DFT results

(11-20)-oriented Rh3Se8 surface (space group R-3) by r²SCAN+rVV10 → work function 5.27 eV
PdAlO2 (space group R-3m), (01-12) surface by r²SCAN → work function 4.99 eV